Simulation summary

Within HSE06 on r²SCAN geometries, a Zn atom (neighbours O at 1.87, 1.90, 1.96 and 2.12 Å; H at 1.79 Å; nearest metal In at 3.06 Å; 1.79 Å from the defect) at interstitial H (charge 0; as H on metal; nearest metals Zn at 1.8 Å, In at 2.1 Å, In at 2.7 Å, Ga at 3.2 Å and In at 3.5 Å) in non-crystalline InGaZnO4 formed by cooling at 270 kelvin per picosecond (remark: a learned potential made the glass; the structure isn't a minimum in HSE06; the isotropic part lacks core polarization; this form is never the stable one in HSE06) is found to have an isotropic value of the ⁶⁷Zn hyperfine A tensor of -63.3 MHz, a smallest-magnitude principal value of the ⁶⁷Zn hyperfine tensor of -49.1 MHz, a ⁶⁷Zn hyperfine principal value (intermediate in magnitude) of -60.4 MHz and a ⁶⁷Zn HFC tensor principal value of greatest magnitude of -80.3 MHz.